First-principles data

ordered BeTe0.6Se0.4 (No. 5) by an independent-particle absorption spectrum (r²SCAN, shifted to HSE06's gap) -> calculated energy of the absorption threshold above the fundamental gap 1.20 eV, Δn at 589 nm 0.002, real refractive index (589 nm) 2.65
Y4IrCd (No. 216) by G0W0 from r²SCAN -> G0W0 electron lifetime at 2 eV 4.15 fs, inelastic mean free path of electrons at 2 eV from one-shot GW 0.4 nm, inelastic mean free path of electrons at 5 eV from one-shot GW 0.1 nm, hot-hole lifetime at 2 eV (G0W0) 3.6 fs, hot-hole inelastic mean free path λh at 2 eV from one-shot GW 0.6 nm